Computed values

Within GGA-PBEsol, randomly placed S atoms on Cu sites in Cu (Fm-3m) (2.9 per 100 lattice sites) is found to have a typical nearest-neighbour S–S separation of 3.91 Å, a typical shortest S–Cu distance for each S atom of 2.42 Å and a typical nearest-neighbour Cu–Cu separation of 2.50 Å.